Calculations on amorphous Si37B35H28 at 2.081 g/cm³ with r2SCAN+rVV10 (remark: a learned potential made the glass; this method failed its lab check; its conductivities tend to be low) yield a thermal conductivity at 100 K from Allen-Feldman theory of 0.312 W m⁻¹ K⁻¹, a thermal conductivity at 150 K from Allen-Feldman theory of 0.406 W m⁻¹ K⁻¹, a thermal conductivity at 200 K from Allen-Feldman theory of 0.462 W m⁻¹ K⁻¹, a thermal conductivity at 250 K from Allen-Feldman theory of 0.500 W m⁻¹ K⁻¹, a thermal conductivity at 400 K from Allen-Feldman theory of 0.556 W m⁻¹ K⁻¹ and a thermal conductivity at 500 K from Allen-Feldman theory of 0.573 W m⁻¹ K⁻¹.
Calculations on amorphous As16S84 with r2SCAN+rVV10 (remark: a learned potential made the glass; this method failed its lab check; its conductivities tend to be low) yield a thermal conductivity at 100 K from Allen-Feldman theory of 0.142 W m⁻¹ K⁻¹, a thermal conductivity at 150 K from Allen-Feldman theory of 0.153 W m⁻¹ K⁻¹, a thermal conductivity at 200 K from Allen-Feldman theory of 0.157 W m⁻¹ K⁻¹, a thermal conductivity at 250 K from Allen-Feldman theory of 0.160 W m⁻¹ K⁻¹, a thermal conductivity at 400 K from Allen-Feldman theory of 0.163 W m⁻¹ K⁻¹ and a thermal conductivity at 500 K from Allen-Feldman theory of 0.163 W m⁻¹ K⁻¹.
With r2SCAN+rVV10, we obtain for amorphous Al56Si30P14 oxide (remark: a learned potential made the glass; the cells have voids; this method failed its lab check; its conductivities tend to be low) a thermal conductivity at 100 K from Allen-Feldman theory of 0.439 W m⁻¹ K⁻¹, a thermal conductivity at 150 K from Allen-Feldman theory of 0.639 W m⁻¹ K⁻¹, a thermal conductivity at 200 K from Allen-Feldman theory of 0.785 W m⁻¹ K⁻¹, a thermal conductivity at 250 K from Allen-Feldman theory of 0.892 W m⁻¹ K⁻¹, a thermal conductivity at 400 K from Allen-Feldman theory of 1.08 W m⁻¹ K⁻¹ and a thermal conductivity at 500 K from Allen-Feldman theory of 1.14 W m⁻¹ K⁻¹.
Calculations on amorphous Si85Y15 oxide with r2SCAN+rVV10 (remark: a learned potential made the glass; this method failed its lab check; its conductivities tend to be low) yield a thermal conductivity at 600 K from Allen-Feldman theory of 1.01 W m⁻¹ K⁻¹.
With r2SCAN+rVV10, we obtain for amorphous (ZrO2)0.717(SrO)0.196(Al2O3)0.087 (remark: a learned potential made the glass; this method failed its lab check; its conductivities tend to be low) a thermal conductivity at 100 K from Allen-Feldman theory of 0.441 W m⁻¹ K⁻¹, a thermal conductivity at 150 K from Allen-Feldman theory of 0.620 W m⁻¹ K⁻¹, a thermal conductivity at 200 K from Allen-Feldman theory of 0.748 W m⁻¹ K⁻¹, a thermal conductivity at 250 K from Allen-Feldman theory of 0.838 W m⁻¹ K⁻¹, a thermal conductivity at 400 K from Allen-Feldman theory of 0.981 W m⁻¹ K⁻¹ and a thermal conductivity at 500 K from Allen-Feldman theory of 1.02 W m⁻¹ K⁻¹.
With r2SCAN+rVV10, we obtain for amorphous Al50Y28Sc13La9 oxide (remark: a learned potential made the glass; this method failed its lab check; its conductivities tend to be low) a thermal conductivity at 600 K from Allen-Feldman theory of 1.16 W m⁻¹ K⁻¹.
Calculations on amorphous Ti80Nb14Pb6 oxide with r2SCAN+rVV10 (remark: a learned potential made the glass; this method failed its lab check; its conductivities tend to be low) yield a thermal conductivity at 600 K from Allen-Feldman theory of 1.25 W m⁻¹ K⁻¹.
With r2SCAN+rVV10, we obtain for amorphous Al0.7Si0.3O1.1N0.367 (remark: a learned potential made the glass; this method failed its lab check; its conductivities tend to be low) a thermal conductivity at 100 K from Allen-Feldman theory of 0.507 W m⁻¹ K⁻¹, a thermal conductivity at 150 K from Allen-Feldman theory of 0.802 W m⁻¹ K⁻¹, a thermal conductivity at 200 K from Allen-Feldman theory of 1.03 W m⁻¹ K⁻¹, a thermal conductivity at 250 K from Allen-Feldman theory of 1.19 W m⁻¹ K⁻¹, a thermal conductivity at 400 K from Allen-Feldman theory of 1.48 W m⁻¹ K⁻¹ and a thermal conductivity at 500 K from Allen-Feldman theory of 1.57 W m⁻¹ K⁻¹.
Calculations on amorphous Ga20Ge18S62 (at.%) with r2SCAN+rVV10 (remark: a learned potential made the glass; this method failed its lab check; its conductivities tend to be low) yield a thermal conductivity at 600 K from Allen-Feldman theory of 0.280 W m⁻¹ K⁻¹.
With r2SCAN+rVV10, we obtain for amorphous In72Zn17Al11 oxide (remark: a learned potential made the glass; this method failed its lab check; its conductivities tend to be low) a thermal conductivity at 600 K from Allen-Feldman theory of 0.874 W m⁻¹ K⁻¹.
Calculations on amorphous Zn42Ge30W20In8 oxide with r2SCAN+rVV10 (remark: a learned potential made the glass; this method failed its lab check; its conductivities tend to be low) yield a thermal conductivity at 100 K from Allen-Feldman theory of 0.368 W m⁻¹ K⁻¹, a thermal conductivity at 150 K from Allen-Feldman theory of 0.467 W m⁻¹ K⁻¹, a thermal conductivity at 200 K from Allen-Feldman theory of 0.529 W m⁻¹ K⁻¹, a thermal conductivity at 250 K from Allen-Feldman theory of 0.572 W m⁻¹ K⁻¹, a thermal conductivity at 400 K from Allen-Feldman theory of 0.642 W m⁻¹ K⁻¹ and a thermal conductivity at 500 K from Allen-Feldman theory of 0.666 W m⁻¹ K⁻¹.
With r2SCAN+rVV10, we obtain for amorphous In84Sn6Ga5Zn5 oxide (remark: a learned potential made the glass; this method failed its lab check; its conductivities tend to be low) a thermal conductivity at 100 K from Allen-Feldman theory of 0.449 W m⁻¹ K⁻¹, a thermal conductivity at 150 K from Allen-Feldman theory of 0.591 W m⁻¹ K⁻¹, a thermal conductivity at 200 K from Allen-Feldman theory of 0.689 W m⁻¹ K⁻¹, a thermal conductivity at 250 K from Allen-Feldman theory of 0.755 W m⁻¹ K⁻¹, a thermal conductivity at 400 K from Allen-Feldman theory of 0.854 W m⁻¹ K⁻¹ and a thermal conductivity at 500 K from Allen-Feldman theory of 0.883 W m⁻¹ K⁻¹.